| Compound | Symmetry | Case | Theory | Remark | Result |
|---|---|---|---|---|---|
| BeHgMg2Te6Zn2 | C2 | +6.75% shear strain between [100] and [010] | HSE06 | - | calculated band gap 1.8 eV |
| ordered Sn0.5Ge0.3Si0.2 | R3m | - | mBEEF | - | calculated band gap 0.0 eV |
| F6FeK | R-3m | - | HSE06 | without LO-TO splitting | top optical phonon 684 cm-1 |
| Ge2S2Sb2Te3 | R3m | - | HSE06 | - | calculated band gap 0.6 eV |
| BaGa3Mg | I-4m2 | - | r2SCAN | - | density of states within about 0.2 eV of the Fermi level 0.342 states/eV per atom |
| chalcopyrite Ga0.5Al0.5P | - | - | PBEsol | - | volume 20 Å³/atom |
| Cl2F2KMn | P4/mmm | - | r2SCAN-L | - | volume 20 Å³/atom |
| RuRh3Sn8 | P422 | - | PBEsol | - | transverse speed of sound in a polycrystal 2.525 km/s; elastic Debye temperature 312.7 K |